Computed values

When S-site O in ordered GeSe0.75S0.25 in P-1 (chemically ordered alloy) is calculated with DD-RSH-CAM, the r_min(O–Ge), charge state q = 0 is 1.97 Å and the O dopant offset from the lattice site at q = 0 is 0.53 Å.